Calculated properties

compound  system  method  remark  ground-state QTAIM charge of Si [e]  Si Bader charge (core-hole state, incl. hole charge) [e]
dried a-SiO2 slab with a free OH coverage of 1.4 nm⁻² and strained Si exposed at the surface  surface Si atom (bonded to 3 O, and to N of the adsorbate; 1.0 Å below the adsorbate-free surface's top heavy atom) beside reacted trisilylamine (split into H6NSi2 (on Si) and SiH3 (on O)), 0.69 nm⁻² coverage  r2SCAN on r2SCAN+rVV10 geometries  one small patch, and a learned potential made the glass; the surface is metastable, as it has a lower form; other products may be lower  3.19  3.36